Q: What does harmonic transition-state theory on rev-vdW-DF2 give for the reaction MoO2(acac)2* → MoO(acac)2* + O* on Mo(321) precovered with 5.4 Si per nm² (1.67 nm² cell, acac: acetylacetonate) (remark: this method missed its lab check on clean surfaces' barriers; may be too fast, as any rise to the separated fragments isn't counted)?
A: The log10 of the forward rate constant in s⁻¹ (200 °C) is 10.7, the log10 of the forward rate constant in s⁻¹ (300 °C) is 11.0, the log10 of the forward rate constant in s⁻¹ (400 °C) is 11.2 and the log10 of the reaction probability per collision from the gas (300 °C) is 0.0.

Q: What does harmonic transition-state theory on RPBE//rev-vdW-DF2 give for CH3CHCH(a) → CH2CHCH(a) + H(a) on the Al-terminated (100) face of NiAl?
A: The log10 of the forward rate constant in s⁻¹ (200 °C) is 2.9, the log10 of the forward rate constant in s⁻¹ (300 °C) is 4.6, the log10 of the forward rate constant in s⁻¹ (400 °C) is 5.9 and the log10 of the backward rate constant in s⁻¹ (300 °C, per site at unit coverages) is 0.9.